Computed values

## H$_{2}$O adsorbed on the Si-terminated CoSi$_{2}$(111) surface precovered with 16.1 Si atoms/nm², simulation cell of 1.12 nm² in the surface plane
rev-vdW-DF2 results
net QTAIM charge on the adsorbate: -0.03 e
adsorption-induced work function change: 0.10 eV
largest harmonic frequency of the adsorbed species: 3676 1/cm

## amorphous Al$_{2}$O$_{3}$ bearing 7.2 OH per nm², with adsorbed WOCl$_{4}$, molecular adsorbate, areal density 0.90 nm⁻²
r²SCAN+rVV10 results
remark: one small patch, and a learned potential made the glass; the surface is metastable, as it has a lower form; a bond of the surface opens
net atoms-in-molecules (Bader) charge on the adsorbate: -0.10 e
shift in the local vacuum level above the surface upon adsorption: 0.76 eV

## HNEt2 adsorbed on bare anatase TiO2(101), molecular adsorbate, areal density 0.86 nm⁻²
r²SCAN+rVV10 results
net atoms-in-molecules (Bader) charge on the adsorbate: 0.12 e
shift in the local vacuum level above the surface upon adsorption: -0.86 eV

## CH$_{2}$CHCH$_{2}$ on the Co/Si-terminated (100) surface of CoSi at an initial SiCl coverage of 8.5 nm⁻², simulation cell of 1.17 nm² in the surface plane
rev-vdW-DF2 results
remark: the program warned about an electronic state; an adsorbed state may be short-lived; the search may have missed a lower arrangement of the layer
net QTAIM charge on the adsorbate: 0.17 e
adsorption-induced work function change: -0.45 eV
largest harmonic frequency of the adsorbed species: 3152 1/cm

## AlCl4 adsorbed on the Al-terminated RuAl(100) surface
rev-vdW-DF2 results
net QTAIM charge on the adsorbate: -1.36 e
change in work function due to adsorption of one adsorbate per 1.07 nm²: 0.92 eV
largest harmonic frequency of the adsorbed species: 327 1/cm

## BuSH adsorbed on bare C54-TiSi2(001), molecular adsorbate, areal density 0.64 nm⁻²
r²SCAN+rVV10 results
remark: the thin slab distorts; the surface is metastable, as it has a lower form
net atoms-in-molecules (Bader) charge on the adsorbate: -0.08 e
work function change upon adsorption: -0.63 eV

## Ru(dmpd)2 adsorbed on Ru(0001) precovered with 7.5 O per nm², 1.59 nm² cell, dmpd: 2,4-dimethylpentadienyl
rev-vdW-DF2 results
net QTAIM charge on the adsorbate: 0.53 e
adsorption-induced work function change: -1.99 eV
largest harmonic frequency of the adsorbed species: 3135 1/cm

## CH$_{3}$CCHCCH$_{3}$/IrAl(110) with mixed Al/Ir termination
rev-vdW-DF2 results
net QTAIM charge on the adsorbate: -0.30 e
change in work function due to adsorption of one adsorbate per 1.02 nm²: -0.64 eV
largest harmonic frequency of the adsorbed species: 2997 1/cm

## NO adsorbed on bare Ge(100), with buckled dimers (p(2×2)), coverage 0.78 per nm², intact
r²SCAN+rVV10 results
net atoms-in-molecules (Bader) charge on the adsorbate: -0.34 e
shift in the local vacuum level above the surface upon adsorption: 0.08 eV
absolute value of the Hirshfeld magnetic moment on the adsorbate: 0.97 μ_B

## COS(ads) on Si$_{0.5}$Ge$_{0.5}$(100)-(2×1)-H, with two H per dimer, one on each atom, molecular adsorbate, areal density 0.82 nm⁻²
r²SCAN+rVV10 results
remark: one random arrangement of the alloy
net atoms-in-molecules (Bader) charge on the adsorbate: -0.02 e
shift in the local vacuum level above the surface upon adsorption: 0.06 eV

## adsorbed O$_{3}$ on a hydroxylated monoclinic HfO$_{2}$($\bar{1}$11) slab with 2.3 terminal OH, 2.3 bridging OH and 2.3 H$_{2}$O per square nanometre, molecular adsorbate, areal density 0.76 nm⁻²
r²SCAN+rVV10 results
net atoms-in-molecules (Bader) charge on the adsorbate: -0.26 e
shift in the local vacuum level above the surface upon adsorption: -0.09 eV

## OH adsorbate on a clean bixbyite In$_{2}$O$_{3}$(111) slab, molecular adsorbate, areal density 0.56 nm⁻²
r²SCAN+rVV10 results
net atoms-in-molecules (Bader) charge on the adsorbate: -0.69 e
shift in the local vacuum level above the surface upon adsorption: -0.19 eV
absolute value of the Hirshfeld magnetic moment on the adsorbate: 0.00 μ_B

## (1,3-cyclohexadiene)(methylcyclopentadienyl)iridium adsorbed on bare Ir(111), molecular adsorbate, areal density 0.98 nm⁻²
r²SCAN+rVV10 results
remark: partly dissociated, with a bond stretched by over 18%
net atoms-in-molecules (Bader) charge on the adsorbate: 0.14 e
work function change upon adsorption: -2.17 eV

## atomic Br on hydroxylated m-ZrO$_{2}$($\bar{1}$11) (4.5 bridging OH/nm²), surface coverage 0.75 /nm²
r²SCAN+rVV10 results
net atoms-in-molecules (Bader) charge on the adsorbate: -0.37 e
shift in the local vacuum level above the surface upon adsorption: 0.28 eV
absolute value of the Hirshfeld magnetic moment on the adsorbate: 0.47 μ_B

## CH$_{3}$ adsorbed on a β-Si$_{3}$N$_{4}$(0001) surface terminated with 6.0 NH$_{2}$ nm⁻² and 6.0 NH nm⁻², molecular adsorbate, areal density 0.67 nm⁻²
r²SCAN+rVV10 results
net atoms-in-molecules (Bader) charge on the adsorbate: -0.01 e
shift in the local vacuum level above the surface upon adsorption: 0.04 eV
absolute value of the Hirshfeld magnetic moment on the adsorbate: 0.96 μ_B

## Rh(CO)$_{4}$ adsorbed on the Rh(111) surface precovered with 4.0 × 10^14 O atoms/cm², simulation cell of 1.01 nm² in the surface plane
rev-vdW-DF2 results
remark: a ligand is bound by another atom than usual; the layer rearranges into a higher form than its reference, and a lower one may exist; the search may have missed a lower arrangement of the layer
net QTAIM charge on the adsorbate: -0.34 e
adsorption-induced work function change: 0.20 eV
largest harmonic frequency of the adsorbed species: 2053 1/cm

## HF adsorbed on the clean InAs(110) surface, molecular adsorbate, areal density 0.64 nm⁻²
r²SCAN+rVV10 results
net atoms-in-molecules (Bader) charge on the adsorbate: -0.09 e
shift in the local vacuum level above the surface upon adsorption: 0.05 eV

## CH$_{2}$C(O)O adsorbed on the Co (0001) facet
rev-vdW-DF2 results
net QTAIM charge on the adsorbate: -1.09 e
change in work function due to adsorption of one adsorbate per 0.85 nm²: -0.14 eV
largest harmonic frequency of the adsorbed species: 3019 1/cm

## ZnEt2 adsorbed on bare InP(110), molecular adsorbate, areal density 0.68 nm⁻²
r²SCAN+rVV10 results
net atoms-in-molecules (Bader) charge on the adsorbate: -0.02 e
shift in the local vacuum level above the surface upon adsorption: -0.33 eV

## SiMe4 adsorbed on α-quartz SiO2(0001) with 9.7 geminal silanols per nm², coverage 0.70 per nm², intact
r²SCAN+rVV10 results
net atoms-in-molecules (Bader) charge on the adsorbate: 0.01 e
shift in the local vacuum level above the surface upon adsorption: -0.08 eV

## CC(O)O adsorbed on the Mo (110) facet
rev-vdW-DF2 results
net QTAIM charge on the adsorbate: -1.89 e
change in work function due to adsorption of one adsorbate per 1.12 nm²: 0.14 eV
largest harmonic frequency of the adsorbed species: 1183 1/cm

## MeOH adsorbed on bare NiSi(010), in the setting Pnma, whose b is the shortest axis, molecular adsorbate, areal density 0.89 nm⁻²
r²SCAN+rVV10 results
remark: the thin slab distorts; the surface is metastable, as it has a lower form
net atoms-in-molecules (Bader) charge on the adsorbate: -0.14 e
work function change upon adsorption: -0.72 eV

## Ti(HF)(NH)F$_{2}$/TiN(100) with mixed N/Ti termination
rev-vdW-DF2 results
remark: some starts fell apart, so it may be short-lived
net QTAIM charge on the adsorbate: -0.61 e
change in work function due to adsorption of one adsorbate per 1.07 nm²: 0.22 eV
largest harmonic frequency of the adsorbed species: 3438 1/cm

## HfF$_{4}$(ads) on bare β-phase Mo$_{2}$N(001), molecular adsorbate, areal density 0.69 nm⁻²
r²SCAN+rVV10 results
remark: the surface is metastable, as it has a lower form
net atoms-in-molecules (Bader) charge on the adsorbate: -0.85 e
work function change upon adsorption: 0.05 eV

## SiH2Cl2 adsorbed on bare rutile SnO2(110), coverage 0.78 per nm², intact
r²SCAN+rVV10 results
remark: at best metastable, as a reacted form is lower in r2SCAN+rVV10
net atoms-in-molecules (Bader) charge on the adsorbate: 0.13 e
shift in the local vacuum level above the surface upon adsorption: -0.92 eV

## Ir(cyclo[CCHCHCHCH])(C2H4)2 adsorbed on Si-terminated IrSi(011) (axes b < a < c)
rev-vdW-DF2 results
net QTAIM charge on the adsorbate: -1.84 e
change in work function due to adsorption of one adsorbate per 1.57 nm²: -0.44 eV
largest harmonic frequency of the adsorbed species: 3113 1/cm

## HCl adsorbed on GaN(10$\bar{1}$0), with one F on each top Ga and one H on each top N, molecular adsorbate, areal density 1.01 nm⁻²
r²SCAN+rVV10 results
remark: at best metastable, as a reacted form is lower in r2SCAN+rVV10
net atoms-in-molecules (Bader) charge on the adsorbate: 0.03 e
shift in the local vacuum level above the surface upon adsorption: -0.05 eV

## SiF$_{4}$ on fluorinated β-phase Ga$_{2}$O$_{3}$(010) with terminal and bridging F densities of 2.9 and 8.7 nm⁻², molecular adsorbate, areal density 0.73 nm⁻²
r²SCAN+rVV10 results
remark: the surface is metastable, as it has a lower form
net atoms-in-molecules (Bader) charge on the adsorbate: 0.01 e
shift in the local vacuum level above the surface upon adsorption: -0.20 eV

## CHCHCHC on CsCl-type RuSi(110) terminated by both Ru and Si
rev-vdW-DF2 results
net QTAIM charge on the adsorbate: -1.88 e
change in work function due to adsorption of one adsorbate per 0.97 nm²: -0.52 eV
largest harmonic frequency of the adsorbed species: 3029 1/cm

## SiH3 adsorbed on Si-terminated tetragonal MoSi2(112) precovered with 4.0 N(CH3)2 per nm², simulation cell of 1.24 nm² in the surface plane
rev-vdW-DF2 results
remark: an adsorbed state may be short-lived
net QTAIM charge on the adsorbate: -0.08 e
adsorption-induced work function change: 0.16 eV
largest harmonic frequency of the adsorbed species: 2160 1/cm

## Pt(cyclo[CH2CH2CHCHCH2CHCHCH])(CH3)2 adsorbed on Si-terminated PtSi(011) (axes b < a < c)
rev-vdW-DF2 results
net QTAIM charge on the adsorbate: -0.60 e
change in work function due to adsorption of one adsorbate per 1.58 nm²: -1.16 eV
largest harmonic frequency of the adsorbed species: 3058 1/cm

## AlHCp adsorbed on Al-terminated θ-CuAl2(001)
rev-vdW-DF2 results
net QTAIM charge on the adsorbate: -0.57 e
change in work function due to adsorption of one adsorbate per 1.46 nm²: -0.24 eV
largest harmonic frequency of the adsorbed species: 3152 1/cm